Calculated properties

We ran PET-OMat-S (machine-learned potential) on Nb_Ta in Ta2Mo9 (P-1) (1 in 6) and found that its substitution energy is 0.2 eV. We ran hybrid DFT (HSE06) on the (100) surface of SrTeO4 (Pbcn) (8.4 Å film) and found that its mean distance to the nearest neighbour is 1.966 Å, its distance between the film's outermost nuclei is 7.785 Å and its shortest distance between two atoms is 1.835 Å. We ran MS0 on the (11-20) surface of GaBNP (P3m1) (7.9 Å film) and found that its electron affinity is 3.8 eV. When Si_Al^0 (3-fold site) in Hf2Al2Si2C5 (R3m) (44-atom cell, from the pure elements) is calculated with SevenNet-0 (machine-learned potential), the formation energy is 0.7 eV. We ran DFT (PBEsol) on TiAl5 (C2/m) and found that its formation energy is -0.1 eV per atom. We ran HISS+SOC on Ba2PN3(001) (P-1) (12.5 Å film) and found that its calculated smallest direct gap is 3.282 eV. We ran DFT (PBEsol) on orthorhombic yttrium indium oxide and found that its bulk modulus is 157 GPa. We ran DFT (r2SCAN) on La6Al7 (R-3m) and found that its density of states within about 0.4 eV of the Fermi level is 0.646 states/eV per atom. We ran HSE12s on Ba4AsSe2(010) (Cmcm) (15.1 Å film) (remark: doubtful: it includes the strain energy of another functional's geometry) and found that its surface energy is 0.4 J/m². We ran GAM on CdHgZn2TeSe3 (Pm) and found that its formation energy is -0.3 eV per atom. We ran DFT (PBEsol) on Co2PdNi2 (I4/mmm) and found that its volume is 11 Å³ per atom. When Zr2CoGe2(010) (C2/m) (7.9 Å film) is calculated with DFT (r2SCAN), the surface energy is 2.2 J/m². When Ag_Cu in eta-Ti4Cu2O (1 in 8) is calculated with DFT (r2SCAN), the density of states within about 0.4 eV of the Fermi level is 0.625 states/eV per atom, the spin polarisation near the Fermi level is -20.63 %, the net spin moment of the cell is 9.066 μB and the largest spin moment on one atom is 0.453 μB. We ran vdW-DF-cx on Br_B in AlB2-type zirconium diboride (1 in 16) (remark: doubtful: it includes the strain energy of another functional's geometry) and found that its substitution energy is 8.3 eV. When a (100)-oriented slab of InAl2P2As (about 8 Å thick (on the ordered crystal's own axes), with N for the outermost As) is calculated with DFT (r2SCAN), the ionization energy is 5.4 eV. When the (110) surface of Co3CuAl2 (P4mm) (5.9 Å film) is calculated with PET-OMat-S (machine-learned potential), the surface energy is 1.8 J/m². We ran DFT (r2SCAN) on ordered Sc3Hf0.5Zr0.5 (Pmm2) and found that its mean distance from Hf to its 12 nearest neighbours is 3.236 Å. When the (100) surface plane of SnS (tin monosulfide) (I4/m) (5.5 Å film) is calculated with PET-OMAD-S (machine-learned potential), the surface energy is 0.1 J/m². We ran r²SCAN+rVV10 on a neutral F interstitial in Rb2TeO4 (I4/mmm) (35-atom cell, from the pure elements) and found that its formation energy is -0.1 eV. We ran hybrid DFT (HSE06) on Ti2CSb(10-10) (P63/mmc) (11.1 Å film) and found that its density of states within about 0.2 eV of the Fermi level is 0.584 states/eV per atom. When the (100) surface of CaIrB (C2/m) (7.0 Å film) is calculated with DFT (PBEsol), the surface energy is 2.0 J/m². We ran rMS-RPBEl on Hf2PdH2(101) (I4/mmm) (6.1 Å film) and found that its work function is 3.2 eV. When v_La^0 (site 1 of 2) in La3Pt2Si4 (C2/m) (27-atom cell, from the pure elements) is calculated with DFT (r2SCAN), the formation energy is 4.6 eV. When Sn substituting for Ga in LiZn2GaSe4 (I-42m) (1 in 4) is calculated with r²SCAN+D3(BJ) (remark: doubtful), the net spin moment of the cell is 0.111 μB and the largest spin moment on one atom is 0.021 μB. When PdAgO2 (C2/m) is calculated with MACE-MPA-0 (machine-learned potential), the volume is 15 Å³ per atom. When GaAl6P4As3 (Imm2) is calculated with hybrid DFT (HSE06), the calculated widest gap near the Fermi level is 1.802 eV and the calculated gap between filled and empty levels is 1.802 eV. We ran DFT (r2SCAN) on Ca_Mg^0 in CaMg2Cu4 (I4/mmm) (28-atom cell, from the pure elements) and found that its formation energy is 0.8 eV. We ran hybrid DFT (HSE06) on Ga_Pb (site 1 of 6) in Pb6SSe2Te3 (P3m1) (1 in 18) (remark: doubtful: it includes the strain energy of another functional's geometry) and found that its substitution energy is 1.2 eV. When Ge6TeSe2S3 (P1) is calculated with rev-vdW-DF2 (remark: doubtful), the electron effective mass is 0.31 electron masses. We ran DD-r²SCANH on H_i^0 in TlMnAlF6 (P312) (27-atom cell) and found that its calculated gap between filled and empty levels is 6.306 eV, its net spin moment of the cell is 14 μB and its largest spin moment on one atom is 4.693 μB. We ran DFT (r2SCAN) on Ge_N in beta-strontium cyanamide (1 in 16) and found that its net spin moment of the cell is 1 μB and its largest spin moment on one atom is 0.105 μB. We ran hybrid DFT (HSE06) on Lu_Nb in fergusonite lanthanum niobate (C2/c) (1 in 4) and found that its substitution energy is 4.1 eV.